{"compound": "LaNiCuSi₂(100)", "space_group": "P4/nmm", "system": "6.1 Å film", "method": "optPBE-vdW", "remark": "doubtful: it includes the strain energy of another functional's geometry", "surface energy [J/m2]": 1.50}
{"compound": "Bi₂S₂Se", "space_group": "R3̄m", "system": "isolated sheet, 1 layer", "method": "r²SCAN+D3(BJ)", "cleavage energy [J/m2]": 0.30}
{"compound": "SrCaGe", "space_group": "P-62m", "system": "(10-10) surface, 6.9 Å film", "method": "HSE06", "theoretical band gap [eV]": 0.00}
{"compound": "In4GaBAs6", "space_group": "P1", "system": "neutral In vacancy (site 2 of 4), 36-atom cell, from the pure elements", "method": "PET-OMAD-S (machine-learned potential)", "formation energy [eV]": 2.32}